Relaxed structures from a DFT study of W on Si's site at the Si core of the basal 30° Shockley partial in SiC (P63mc)

They can include metastable forms and reference structures, such as a clean host or a free molecule. Learned potentials proposed many of the starting structures, and made any amorphous part.

The defect in the perfect supercell (C448Si447W, charge +1, net moment 1 μB), relaxed in r2SCAN:
896
Lattice="18.6574 -20.1532 -1.5388 18.6574 20.1532 1.5388 0 0 12.3107" pbc="T T T"
Si 17.763 -17.624 0
C 17.768 -15.735 0.001
Si 15.99 -15.111 0.001
Si 21.325 -15.11 0
C 15.992 -13.225 0.001
C 21.323 -13.225 0
Si 14.214 -12.594 0
Si 19.546 -12.593 0
Si 24.877 -12.594 0
C 14.215 -10.701 0
C 19.546 -10.7 0
C 24.876 -10.701 0
Si 10.663 -10.079 -0.001
Si 15.992 -10.076 0
Si 21.323 -10.076 0
Si 26.653 -10.077 0
C 10.663 -8.19 -0.001
C 15.992 -8.188 0
C 21.323 -8.188 0
C 26.653 -8.189 0
Si 7.113 -7.563 -0.002
Si 12.44 -7.558 -0.001
Si 17.77 -7.557 0
Si 23.099 -7.557 0
Si 28.428 -7.559 0
C 7.114 -5.666 -0.003
C 12.44 -5.664 -0.001
C 17.77 -5.663 0
C 23.099 -5.663 0
C 28.429 -5.664 0.001
Si 5.343 -5.046 -0.007
Si 10.666 -5.04 -0.001
Si 15.993 -5.039 0
Si 21.322 -5.039 0
Si 26.651 -5.04 0.001
Si 31.978 -5.042 0
C 5.356 -3.154 -0.013
C 10.665 -3.152 -0.001
C 15.993 -3.151 0
C 21.322 -3.151 0
C 26.651 -3.151 0.001
C 31.979 -3.152 0
Si 3.601 -2.509 -0.038
Si 8.892 -2.52 -0.003
Si 14.218 -2.52 -0.001
Si 19.546 -2.52 0
Si 24.874 -2.52 0
Si 30.2 -2.52 0.001
C 3.559 -0.618 0.002
C 8.887 -0.625 -0.001
C 14.216 -0.625 -0.001
C 19.546 -0.625 0
C 24.875 -0.625 0
C 30.205 -0.625 0.001
C 35.533 -0.626 0.001
Si 10.666 -0.001 -0.001
Si 15.993 -0.002 0
Si 21.322 -0.002 0
Si 26.651 -0.001 0.001
Si 31.978 0.001 0.001
C 18.654 -18.25 1.545
Si 20.437 -17.624 1.542
C 15.103 -15.738 1.54
C 20.434 -15.735 1.54
Si 18.657 -15.11 1.54
C 13.326 -13.227 1.539
C 18.657 -13.225 1.539
C 23.989 -13.225 1.539
Si 16.88 -12.593 1.539
Si 22.212 -12.593 1.539
C 11.55 -10.702 1.539
C 16.881 -10.7 1.539
C 22.211 -10.7 1.539
Si 13.327 -10.077 1.539
Si 18.658 -10.076 1.539
Si 23.988 -10.076 1.539
C 7.998 -8.191 1.538
C 13.328 -8.189 1.538
C 18.658 -8.188 1.539
C 23.988 -8.189 1.539
C 29.318 -8.19 1.539
Si 9.776 -7.56 1.538
Si 15.105 -7.557 1.539
Si 20.434 -7.557 1.539
Si 25.764 -7.558 1.539
C 9.776 -5.664 1.538
C 15.105 -5.663 1.539
C 20.434 -5.663 1.539
C 25.764 -5.663 1.539
C 31.094 -5.664 1.54
Si 8.003 -5.042 1.537
Si 13.329 -5.04 1.538
Si 18.658 -5.039 1.539
Si 23.987 -5.039 1.539
Si 29.315 -5.04 1.54
C 8.002 -3.152 1.537
C 13.329 -3.151 1.538
C 18.658 -3.151 1.539
C 23.987 -3.151 1.539
C 29.316 -3.151 1.54
Si 6.233 -2.518 1.534
Si 11.554 -2.52 1.538
Si 16.882 -2.52 1.539
Si 22.21 -2.52 1.539
Si 27.537 -2.52 1.54
Si 32.857 -2.519 1.54
C 6.223 -0.624 1.538
C 11.552 -0.625 1.538
C 16.881 -0.625 1.538
C 22.211 -0.625 1.539
C 27.54 -0.625 1.54
C 32.869 -0.625 1.541
Si 8.004 0.001 1.538
Si 13.329 -0.002 1.538
Si 18.658 -0.002 1.539
Si 23.987 -0.002 1.539
Si 29.314 0 1.54
Si 34.639 0.006 1.543
C 2.674 1.904 1.539
C 7.998 1.888 1.538
C 13.328 1.887 1.538
C 18.658 1.887 1.539
C 23.988 1.887 1.539
C 29.317 1.888 1.54
C 34.648 1.89 1.54
Si 4.454 2.531 1.538
Si 9.777 2.519 1.538
Si 15.105 2.517 1.539
Si 20.434 2.517 1.539
Si 25.764 2.518 1.539
Si 31.092 2.52 1.54
C 4.445 4.42 1.539
C 9.774 4.413 1.539
C 15.104 4.412 1.539
C 20.434 4.412 1.539
C 25.765 4.413 1.539
C 31.095 4.414 1.54
Si 7.998 5.039 1.539
Si 13.327 5.035 1.539
Si 18.657 5.034 1.538
Si 23.988 5.035 1.539
Si 29.317 5.037 1.539
C 7.996 6.927 1.539
C 13.326 6.924 1.539
C 18.657 6.924 1.538
C 23.989 6.924 1.538
C 29.319 6.926 1.539
Si 11.55 7.556 1.539
Si 16.88 7.552 1.539
Si 22.212 7.552 1.538
Si 27.542 7.556 1.539
C 16.88 9.448 1.539
C 22.212 9.449 1.538
C 11.549 9.451 1.539
C 27.543 9.451 1.538
Si 13.325 10.072 1.539
Si 18.657 10.066 1.538
Si 23.991 10.069 1.536
C 13.325 11.963 1.539
C 18.656 11.959 1.537
C 23.992 11.959 1.535
Si 15.1 12.589 1.538
Si 20.437 12.578 1.534
C 15.102 14.487 1.539
C 20.437 14.478 1.534
Si 18.647 15.054 1.521
C 18.624 16.948 1.457
Si 16.843 17.637 1.528
Si 18.635 -20.121 1.582
C 0.888 -0.527 1.552
Si 2.703 0.03 1.551
Si 17.762 -17.622 3.087
C 17.767 -15.734 3.08
Si 15.989 -15.111 3.079
Si 21.324 -15.111 3.079
C 15.991 -13.225 3.078
C 21.323 -13.225 3.078
Si 14.214 -12.594 3.078
Si 19.546 -12.593 3.078
Si 24.878 -12.594 3.078
C 14.215 -10.701 3.078
C 19.546 -10.7 3.078
C 24.876 -10.701 3.078
Si 10.663 -10.079 3.077
Si 15.992 -10.076 3.078
Si 21.323 -10.076 3.078
Si 26.653 -10.077 3.078
C 10.663 -8.19 3.077
C 15.993 -8.189 3.078
C 21.323 -8.188 3.078
C 26.653 -8.189 3.078
Si 7.113 -7.563 3.077
Si 12.44 -7.558 3.077
Si 17.77 -7.557 3.078
Si 23.099 -7.557 3.078
Si 28.428 -7.559 3.078
C 7.112 -5.666 3.076
C 12.44 -5.664 3.077
C 17.77 -5.663 3.078
C 23.099 -5.663 3.078
C 28.429 -5.664 3.078
Si 5.34 -5.048 3.078
Si 10.665 -5.04 3.077
Si 15.993 -5.039 3.077
Si 21.322 -5.039 3.078
Si 26.651 -5.04 3.078
Si 31.977 -5.041 3.079
C 5.345 -3.156 3.077
C 10.665 -3.151 3.077
C 15.993 -3.151 3.077
C 21.323 -3.151 3.078
C 26.651 -3.151 3.078
C 31.979 -3.151 3.08
Si 3.587 -2.516 3.099
Si 8.892 -2.52 3.076
Si 14.218 -2.52 3.077
Si 19.546 -2.52 3.078
Si 24.874 -2.52 3.078
Si 30.199 -2.519 3.079
C 3.561 -0.625 3.082
C 8.887 -0.625 3.077
C 14.216 -0.625 3.077
C 19.546 -0.625 3.078
C 24.875 -0.625 3.078
C 30.204 -0.625 3.079
C 35.528 -0.62 3.087
Si 5.345 0.004 3.079
Si 10.666 -0.001 3.077
Si 15.993 -0.002 3.077
Si 21.322 -0.002 3.078
Si 26.651 -0.001 3.078
Si 31.977 0.001 3.081
C 5.333 1.89 3.078
C 10.663 1.887 3.077
C 15.993 1.887 3.077
C 21.323 1.887 3.078
C 26.653 1.887 3.078
C 31.982 1.888 3.079
Si 7.113 2.522 3.078
Si 12.441 2.518 3.077
Si 17.77 2.517 3.078
Si 23.099 2.517 3.078
Si 28.428 2.519 3.079
Si 33.756 2.523 3.08
C 7.109 4.415 3.078
C 12.439 4.413 3.078
C 17.769 4.412 3.077
C 23.1 4.412 3.078
C 28.43 4.413 3.078
Si 5.334 5.042 3.079
Si 10.663 5.037 3.078
Si 15.992 5.035 3.078
Si 21.323 5.034 3.077
Si 26.653 5.036 3.078
Si 31.982 5.039 3.079
C 10.661 6.926 3.078
C 15.992 6.924 3.078
C 21.323 6.924 3.077
C 26.654 6.925 3.077
Si 8.885 7.557 3.078
Si 14.214 7.554 3.078
Si 19.546 7.552 3.077
Si 24.877 7.554 3.077
Si 30.207 7.557 3.078
C 14.214 9.45 3.078
C 19.546 9.449 3.077
C 24.878 9.449 3.077
C 8.884 9.452 3.078
Si 10.66 10.074 3.078
Si 15.99 10.069 3.078
Si 21.324 10.067 3.077
Si 26.655 10.072 3.077
C 15.989 11.96 3.078
C 21.326 11.96 3.077
Si 12.435 12.593 3.078
Si 17.764 12.579 3.078
Si 23.11 12.578 3.075
C 17.765 14.483 3.079
C 23.116 14.473 3.074
Si 15.983 15.108 3.079
Si 21.343 15.061 3.075
C 15.985 17.002 3.079
C 21.42 16.963 3.054
W 19.548 17.636 3.079
Si 18.651 -20.146 4.63
C 18.656 -18.262 4.62
Si 20.434 -17.629 4.619
C 15.102 -15.738 4.618
C 20.434 -15.738 4.617
Si 18.657 -15.11 4.619
C 13.326 -13.226 4.617
C 18.658 -13.225 4.617
C 23.988 -13.226 4.617
Si 16.88 -12.593 4.617
Si 22.212 -12.593 4.617
C 11.55 -10.702 4.616
C 16.881 -10.7 4.617
C 22.211 -10.7 4.617
Si 13.327 -10.077 4.616
Si 18.658 -10.076 4.617
Si 23.988 -10.076 4.617
C 7.998 -8.191 4.616
C 13.328 -8.189 4.616
C 18.658 -8.188 4.616
C 23.988 -8.189 4.617
C 29.317 -8.19 4.617
Si 9.776 -7.559 4.616
Si 15.105 -7.557 4.616
Si 20.434 -7.557 4.617
Si 25.764 -7.558 4.617
C 9.776 -5.664 4.616
C 15.105 -5.663 4.616
C 20.434 -5.663 4.617
C 25.764 -5.663 4.617
C 31.093 -5.664 4.618
Si 8.002 -5.042 4.616
Si 13.329 -5.04 4.616
Si 18.658 -5.039 4.616
Si 23.987 -5.039 4.617
Si 29.314 -5.04 4.618
C 8.002 -3.152 4.615
C 13.329 -3.151 4.616
C 18.658 -3.151 4.616
C 23.987 -3.151 4.617
C 29.315 -3.151 4.618
Si 6.232 -2.519 4.62
Si 11.554 -2.52 4.615
Si 16.882 -2.52 4.616
Si 22.21 -2.52 4.617
Si 27.537 -2.52 4.617
Si 32.851 -2.518 4.626
C 0.887 -0.622 4.629
C 6.224 -0.625 4.617
C 11.552 -0.625 4.616
C 16.881 -0.625 4.616
C 22.211 -0.625 4.617
C 27.54 -0.625 4.617
C 32.865 -0.624 4.621
Si 2.669 0.006 4.624
Si 8.003 0 4.617
Si 13.329 -0.002 4.616
Si 18.658 -0.002 4.616
Si 23.987 -0.002 4.617
Si 29.314 0 4.618
Si 34.636 0.007 4.628
C 2.666 1.889 4.617
C 7.998 1.888 4.617
C 13.328 1.887 4.616
C 18.658 1.887 4.616
C 23.988 1.887 4.617
C 29.317 1.888 4.618
C 34.646 1.891 4.62
Si 4.446 2.523 4.617
Si 9.776 2.519 4.616
Si 15.105 2.517 4.616
Si 20.434 2.517 4.616
Si 25.764 2.518 4.617
Si 31.092 2.521 4.618
C 4.443 4.415 4.616
C 9.774 4.413 4.617
C 15.104 4.412 4.616
C 20.434 4.412 4.616
C 25.765 4.413 4.617
C 31.095 4.414 4.617
Si 7.998 5.039 4.617
Si 13.327 5.036 4.616
Si 18.657 5.034 4.616
Si 23.988 5.035 4.617
Si 29.317 5.038 4.617
C 7.996 6.926 4.617
C 13.326 6.925 4.617
C 18.657 6.924 4.616
C 23.989 6.924 4.616
C 29.319 6.926 4.617
Si 11.55 7.556 4.617
Si 16.88 7.553 4.616
Si 22.212 7.552 4.616
Si 27.542 7.556 4.616
C 16.88 9.449 4.617
C 22.212 9.449 4.616
C 11.549 9.451 4.617
C 27.543 9.451 4.616
Si 13.325 10.073 4.617
Si 18.657 10.067 4.617
Si 23.991 10.069 4.617
C 13.325 11.963 4.617
C 18.657 11.961 4.617
C 23.991 11.959 4.617
Si 15.1 12.591 4.617
Si 20.436 12.581 4.618
C 15.101 14.489 4.618
C 20.434 14.486 4.616
Si 18.649 15.073 4.626
Si 16.823 17.642 4.639
C 18.596 16.987 4.703
Si 17.765 -17.628 6.157
C 17.768 -15.737 6.156
Si 15.99 -15.112 6.157
Si 21.324 -15.112 6.156
C 15.992 -13.226 6.156
C 21.323 -13.226 6.156
Si 14.214 -12.594 6.156
Si 19.546 -12.592 6.156
Si 24.877 -12.595 6.155
C 14.215 -10.701 6.155
C 19.546 -10.7 6.155
C 24.876 -10.701 6.155
Si 10.663 -10.078 6.155
Si 15.992 -10.076 6.155
Si 21.323 -10.076 6.155
Si 26.653 -10.078 6.156
C 10.663 -8.19 6.155
C 15.993 -8.188 6.155
C 21.323 -8.188 6.155
C 26.652 -8.189 6.156
Si 7.111 -7.56 6.154
Si 12.44 -7.558 6.155
Si 17.77 -7.557 6.155
Si 23.099 -7.557 6.156
Si 28.428 -7.559 6.156
C 7.109 -5.664 6.153
C 12.44 -5.664 6.155
C 17.77 -5.663 6.155
C 23.099 -5.663 6.156
C 28.428 -5.664 6.156
Si 5.335 -5.042 6.154
Si 10.665 -5.04 6.154
Si 15.993 -5.039 6.155
Si 21.322 -5.039 6.155
Si 26.651 -5.04 6.156
Si 31.976 -5.042 6.158
C 5.334 -3.151 6.153
C 10.665 -3.151 6.154
C 15.994 -3.151 6.155
C 21.323 -3.151 6.155
C 26.651 -3.151 6.156
C 31.973 -3.152 6.162
Si 3.563 -2.518 6.159
Si 8.892 -2.52 6.154
Si 14.218 -2.52 6.154
Si 19.546 -2.52 6.155
Si 24.874 -2.52 6.156
Si 30.197 -2.52 6.159
C 3.556 -0.624 6.157
C 8.887 -0.625 6.155
C 14.216 -0.625 6.155
C 19.546 -0.625 6.155
C 24.875 -0.625 6.156
C 30.203 -0.625 6.158
C 35.535 -0.623 6.16
Si 5.336 0.002 6.156
Si 10.666 -0.001 6.155
Si 15.994 -0.002 6.155
Si 21.322 -0.002 6.155
Si 26.65 -0.001 6.156
Si 31.976 0.002 6.16
C 5.332 1.888 6.155
C 10.663 1.887 6.155
C 15.993 1.887 6.155
C 21.323 1.887 6.155
C 26.652 1.887 6.156
C 31.981 1.889 6.158
Si 7.111 2.521 6.155
Si 12.441 2.518 6.155
Si 17.77 2.517 6.155
Si 23.099 2.517 6.155
Si 28.428 2.519 6.156
Si 33.755 2.524 6.159
C 7.108 4.414 6.155
C 12.439 4.413 6.155
C 17.769 4.412 6.155
C 23.1 4.412 6.155
C 28.43 4.413 6.156
Si 5.333 5.04 6.156
Si 10.663 5.037 6.155
Si 15.992 5.035 6.155
Si 21.323 5.034 6.155
Si 26.653 5.036 6.156
Si 31.981 5.04 6.157
C 10.661 6.926 6.155
C 15.992 6.924 6.155
C 21.323 6.924 6.155
C 26.654 6.925 6.155
Si 8.885 7.557 6.155
Si 14.215 7.554 6.155
Si 19.546 7.552 6.155
Si 24.877 7.554 6.155
Si 30.207 7.557 6.156
C 14.214 9.45 6.155
C 19.546 9.449 6.155
C 24.878 9.449 6.155
C 8.884 9.452 6.156
Si 10.66 10.074 6.156
Si 15.99 10.07 6.156
Si 21.324 10.069 6.155
Si 26.655 10.073 6.155
C 15.989 11.961 6.156
C 21.324 11.962 6.155
Si 12.435 12.593 6.156
Si 17.765 12.582 6.159
Si 23.103 12.59 6.154
C 17.761 14.483 6.163
C 23.101 14.489 6.152
Si 15.98 15.109 6.16
Si 21.326 15.108 6.158
C 15.968 17.001 6.173
C 21.324 17.003 6.154
Si 19.551 17.64 6.202
Si 18.652 -20.146 7.693
C 18.656 -18.262 7.695
Si 20.434 -17.629 7.693
C 15.102 -15.738 7.695
C 20.434 -15.737 7.695
Si 18.657 -15.109 7.694
C 13.326 -13.227 7.695
C 18.658 -13.224 7.694
C 23.988 -13.226 7.694
Si 16.88 -12.593 7.695
Si 22.212 -12.593 7.694
C 11.55 -10.702 7.694
C 16.881 -10.7 7.694
C 22.211 -10.7 7.694
Si 13.327 -10.077 7.694
Si 18.658 -10.075 7.694
Si 23.988 -10.076 7.694
C 7.997 -8.19 7.693
C 13.328 -8.189 7.694
C 18.658 -8.188 7.694
C 23.988 -8.189 7.694
C 29.317 -8.19 7.695
Si 9.776 -7.559 7.693
Si 15.105 -7.557 7.694
Si 20.434 -7.557 7.694
Si 25.764 -7.558 7.695
C 9.775 -5.664 7.693
C 15.105 -5.663 7.694
C 20.434 -5.663 7.694
C 25.764 -5.663 7.695
C 31.092 -5.665 7.696
Si 8.001 -5.041 7.692
Si 13.329 -5.04 7.694
Si 18.658 -5.039 7.694
Si 23.987 -5.039 7.695
Si 29.313 -5.041 7.695
C 8 -3.151 7.692
C 13.33 -3.151 7.693
C 18.658 -3.151 7.694
C 23.987 -3.151 7.695
C 29.313 -3.152 7.697
Si 6.227 -2.519 7.691
Si 11.555 -2.52 7.693
Si 16.882 -2.52 7.694
Si 22.21 -2.52 7.694
Si 27.536 -2.52 7.696
Si 32.863 -2.52 7.697
C 0.889 -0.624 7.7
C 6.221 -0.625 7.693
C 11.552 -0.625 7.693
C 16.881 -0.625 7.694
C 22.211 -0.625 7.694
C 27.539 -0.625 7.695
C 32.869 -0.625 7.697
Si 2.668 0.004 7.696
Si 8.001 0 7.693
Si 13.33 -0.002 7.694
Si 18.658 -0.002 7.694
Si 23.986 -0.002 7.694
Si 29.313 0 7.696
Si 34.642 0.003 7.697
C 2.666 1.889 7.695
C 7.997 1.888 7.694
C 13.328 1.887 7.694
C 18.658 1.887 7.694
C 23.988 1.887 7.694
C 29.317 1.888 7.696
C 34.647 1.889 7.696
Si 4.445 2.522 7.694
Si 9.776 2.519 7.694
Si 15.105 2.517 7.694
Si 20.434 2.517 7.694
Si 25.763 2.518 7.695
Si 31.091 2.521 7.696
C 4.442 4.415 7.694
C 9.774 4.413 7.694
C 15.104 4.412 7.694
C 20.434 4.412 7.694
C 25.765 4.413 7.694
C 31.094 4.414 7.695
Si 7.998 5.038 7.694
Si 13.327 5.036 7.694
Si 18.657 5.034 7.694
Si 23.988 5.035 7.694
Si 29.317 5.038 7.695
C 7.996 6.926 7.694
C 13.326 6.925 7.694
C 18.657 6.924 7.694
C 23.988 6.924 7.694
C 29.319 6.926 7.694
Si 11.55 7.556 7.694
Si 16.88 7.553 7.694
Si 22.212 7.553 7.694
Si 27.542 7.556 7.694
C 16.88 9.449 7.694
C 22.212 9.45 7.694
C 11.549 9.451 7.694
C 27.543 9.451 7.694
Si 13.325 10.072 7.694
Si 18.657 10.069 7.694
Si 23.99 10.072 7.694
C 13.325 11.962 7.695
C 18.658 11.961 7.694
C 23.989 11.963 7.693
Si 15.099 12.59 7.696
Si 20.434 12.59 7.694
C 15.099 14.487 7.697
C 20.433 14.489 7.692
Si 18.656 15.108 7.699
C 18.65 17 7.71
Si 16.87 17.636 7.703
Si 17.763 -17.621 9.228
C 17.767 -15.733 9.232
Si 15.989 -15.11 9.233
Si 21.324 -15.111 9.232
C 15.991 -13.225 9.233
C 21.323 -13.225 9.233
Si 14.214 -12.594 9.233
Si 19.546 -12.593 9.233
Si 24.877 -12.594 9.233
C 14.215 -10.701 9.233
C 19.546 -10.7 9.233
C 24.876 -10.701 9.233
Si 10.663 -10.079 9.232
Si 15.992 -10.076 9.233
Si 21.323 -10.076 9.233
Si 26.653 -10.077 9.233
C 10.663 -8.19 9.232
C 15.993 -8.188 9.233
C 21.323 -8.188 9.233
C 26.652 -8.189 9.233
Si 7.111 -7.56 9.231
Si 12.44 -7.558 9.232
Si 17.77 -7.557 9.233
Si 23.099 -7.557 9.233
Si 28.428 -7.559 9.234
C 7.11 -5.664 9.231
C 12.441 -5.664 9.232
C 17.77 -5.663 9.233
C 23.099 -5.663 9.233
C 28.428 -5.664 9.234
Si 5.336 -5.042 9.229
Si 10.666 -5.04 9.231
Si 15.993 -5.039 9.233
Si 21.322 -5.039 9.233
Si 26.65 -5.04 9.234
Si 31.978 -5.042 9.233
C 5.336 -3.151 9.228
C 10.666 -3.151 9.231
C 15.993 -3.151 9.233
C 21.322 -3.151 9.233
C 26.651 -3.151 9.234
C 31.978 -3.153 9.234
Si 3.564 -2.518 9.223
Si 8.894 -2.52 9.229
Si 14.218 -2.52 9.232
Si 19.546 -2.52 9.233
Si 24.874 -2.52 9.234
Si 30.199 -2.52 9.234
C 3.556 -0.624 9.234
C 8.888 -0.625 9.231
C 14.216 -0.625 9.232
C 19.546 -0.625 9.233
C 24.875 -0.625 9.233
C 30.204 -0.625 9.234
C 35.536 -0.625 9.235
Si 5.336 0.002 9.232
Si 10.666 -0.001 9.232
Si 15.994 -0.002 9.233
Si 21.322 -0.002 9.233
Si 26.65 -0.001 9.234
Si 31.977 0.001 9.234
C 5.332 1.889 9.233
C 10.663 1.887 9.232
C 15.993 1.887 9.233
C 21.323 1.887 9.233
C 26.652 1.887 9.234
C 31.982 1.888 9.235
Si 7.111 2.521 9.232
Si 12.441 2.518 9.232
Si 17.77 2.517 9.233
Si 23.099 2.517 9.233
Si 28.427 2.519 9.234
Si 33.756 2.523 9.234
C 7.108 4.414 9.233
C 12.439 4.413 9.233
C 17.769 4.412 9.233
C 23.1 4.412 9.233
C 28.43 4.413 9.234
Si 5.333 5.04 9.233
Si 10.663 5.037 9.233
Si 15.992 5.035 9.233
Si 21.323 5.034 9.233
Si 26.652 5.036 9.233
Si 31.982 5.039 9.234
C 10.661 6.925 9.233
C 15.992 6.924 9.233
C 21.323 6.924 9.232
C 26.654 6.925 9.233
Si 8.885 7.557 9.233
Si 14.215 7.554 9.233
Si 19.546 7.552 9.232
Si 24.877 7.555 9.232
Si 30.207 7.557 9.233
C 14.214 9.45 9.233
C 19.547 9.448 9.232
C 8.884 9.451 9.233
C 24.878 9.45 9.232
Si 10.66 10.074 9.233
Si 15.991 10.07 9.233
Si 21.324 10.07 9.232
Si 26.655 10.073 9.232
C 15.991 11.961 9.233
C 21.324 11.962 9.231
Si 12.434 12.592 9.234
Si 17.766 12.587 9.232
Si 23.102 12.592 9.231
C 17.765 14.485 9.232
C 23.101 14.489 9.231
Si 15.986 15.109 9.234
Si 21.326 15.111 9.231
C 15.986 17 9.237
C 21.324 17.002 9.229
Si 19.548 17.636 9.234
Si 18.634 -20.125 10.753
C 18.653 -18.249 10.767
Si 20.436 -17.624 10.769
C 15.103 -15.738 10.773
C 20.434 -15.735 10.772
Si 18.657 -15.11 10.772
C 13.326 -13.227 10.772
C 18.657 -13.225 10.772
C 23.989 -13.225 10.772
Si 16.88 -12.593 10.772
Si 22.212 -12.593 10.772
C 11.55 -10.702 10.771
C 16.881 -10.7 10.772
C 22.211 -10.7 10.772
Si 13.327 -10.077 10.772
Si 18.658 -10.076 10.772
Si 23.988 -10.076 10.772
C 7.998 -8.191 10.77
C 13.328 -8.189 10.771
C 18.658 -8.188 10.772
C 23.988 -8.189 10.772
C 29.317 -8.19 10.772
Si 9.776 -7.56 10.771
Si 15.105 -7.557 10.772
Si 20.434 -7.557 10.772
Si 25.764 -7.558 10.772
C 9.777 -5.664 10.77
C 15.105 -5.663 10.771
C 20.434 -5.663 10.772
C 25.764 -5.664 10.773
C 31.093 -5.665 10.773
Si 8.003 -5.041 10.768
Si 13.329 -5.04 10.771
Si 18.658 -5.039 10.772
Si 23.986 -5.039 10.772
Si 29.314 -5.041 10.773
C 8.007 -3.152 10.766
C 13.329 -3.151 10.771
C 18.658 -3.151 10.772
C 23.987 -3.151 10.772
C 29.315 -3.152 10.773
Si 6.238 -2.519 10.76
Si 11.554 -2.52 10.77
Si 16.882 -2.52 10.771
Si 22.21 -2.52 10.772
Si 27.537 -2.52 10.773
Si 32.859 -2.52 10.77
C 0.887 -0.621 10.776
C 6.223 -0.624 10.769
C 11.552 -0.625 10.771
C 16.881 -0.625 10.771
C 22.211 -0.625 10.772
C 27.54 -0.625 10.773
C 32.869 -0.626 10.773
Si 2.67 0.008 10.77
Si 8.003 0.001 10.77
Si 13.329 -0.002 10.771
Si 18.658 -0.002 10.772
Si 23.986 -0.002 10.772
Si 29.314 -0.001 10.773
Si 34.64 0.004 10.768
C 2.666 1.891 10.772
C 7.999 1.888 10.771
C 13.328 1.887 10.771
C 18.658 1.887 10.772
C 23.988 1.887 10.772
C 29.317 1.888 10.773
C 34.647 1.89 10.773
Si 4.446 2.524 10.771
Si 9.777 2.52 10.771
Si 15.105 2.517 10.771
Si 20.434 2.517 10.772
Si 25.763 2.518 10.772
Si 31.092 2.52 10.773
C 4.443 4.415 10.772
C 9.774 4.413 10.771
C 15.104 4.412 10.771
C 20.434 4.412 10.771
C 25.765 4.413 10.772
C 31.095 4.414 10.773
Si 7.998 5.039 10.771
Si 13.327 5.035 10.771
Si 18.657 5.034 10.771
Si 23.988 5.035 10.772
Si 29.317 5.038 10.773
C 7.996 6.926 10.772
C 13.326 6.924 10.772
C 18.657 6.924 10.771
C 23.988 6.924 10.771
C 29.319 6.926 10.772
Si 11.55 7.556 10.772
Si 16.88 7.552 10.771
Si 22.212 7.553 10.771
Si 27.542 7.556 10.771
C 16.88 9.448 10.771
C 22.212 9.449 10.77
C 11.549 9.45 10.772
C 27.543 9.451 10.771
Si 13.325 10.072 10.772
Si 18.658 10.067 10.77
Si 23.99 10.072 10.77
C 13.324 11.962 10.772
C 18.659 11.957 10.768
C 23.99 11.963 10.77
Si 15.099 12.589 10.771
Si 20.435 12.588 10.77
C 15.099 14.486 10.771
C 20.434 14.488 10.77
Si 18.657 15.104 10.766
C 18.654 16.997 10.759
Si 16.875 17.634 10.769
Si 5.344 0.007 12.308
C 5.335 1.891 12.31
C 10.663 1.887 12.31
C 15.993 1.887 12.31
C 21.323 1.887 12.311
C 26.652 1.887 12.311
C 31.983 1.888 12.312
Si 7.114 2.522 12.309
Si 12.441 2.518 12.31
Si 17.77 2.517 12.31
Si 23.099 2.517 12.311
Si 28.428 2.519 12.312
Si 33.756 2.523 12.311
C 7.109 4.415 12.31
C 12.439 4.413 12.31
C 17.769 4.412 12.31
C 23.1 4.412 12.311
C 28.43 4.413 12.311
Si 5.334 5.042 12.31
Si 10.663 5.037 12.31
Si 15.992 5.034 12.31
Si 21.323 5.034 12.31
Si 26.653 5.036 12.311
Si 31.982 5.039 12.311
C 10.661 6.926 12.311
C 15.992 6.924 12.31
C 21.323 6.924 12.31
C 26.654 6.925 12.31
Si 8.885 7.557 12.311
Si 14.214 7.553 12.311
Si 19.546 7.552 12.31
Si 24.877 7.554 12.31
Si 30.207 7.557 12.311
C 14.213 9.449 12.311
C 19.546 9.448 12.31
C 24.878 9.449 12.309
C 8.884 9.452 12.311
Si 10.66 10.074 12.311
Si 15.989 10.067 12.31
Si 21.324 10.068 12.309
Si 26.655 10.073 12.309
C 15.988 11.957 12.31
C 21.325 11.959 12.307
Si 12.435 12.592 12.311
Si 17.764 12.575 12.303
Si 23.103 12.589 12.308
C 17.761 14.468 12.296
C 23.102 14.488 12.308
Si 15.984 15.103 12.308
Si 21.328 15.108 12.304
C 15.982 16.996 12.305
C 21.328 17.004 12.302
Si 19.555 17.642 12.267
